- bare m-HfO2(-111) surface, one impact of a neutral 50 eV Ar atom, incident along the normal, aimed at a point 0.1 Å from the highest Hf atom, on a line that passes 1.69 Å from O at the top and 0.10 Å from Hf 0.9 Å below the top, slab at 0 K: r2SCAN molecular dynamics (remark: not checked against measurements; the pseudopotentials make the closest collision's repulsion too high; one trajectory, not a mean) KE of reflected Ar 21.73 eV, E_out/E_in for reflected Ar 43.5 %, θ_f (scattered Ar, from normal) 9 °, Ar scattering angle on reflection (0 = undeflected) 171 °
- Si(100)-(2×1), with one Cl on each dimer atom, one impact of a neutral 50 eV Ar atom, incident at 75° from the normal, on a line that passes 0.97 Å from Cl 1.9 Å above the top and 0.70 Å from Cl 1.9 Å above the top, slab at 0 K: r2SCAN molecular dynamics (remark: not checked against measurements; one trajectory, not a mean) KE of reflected Ar 44.44 eV, E_out/E_in for reflected Ar 88.9 %, θ_f (scattered Ar, from normal) 75 °, Ar scattering angle on reflection (0 = undeflected) 30 °